Formula & Symmetry & Case & Theory & Density of states N(E) averaged over approximately E$_{F}$ ± 0.2 eV [states/eV per atom] & Mean carrier speed at the Fermi energy [10⁵ m/s] \\
\hline
VNbCSi & R3m & on the lattice of TiNbCSi & vdW-DF2 & 0.925 & 3.388 \\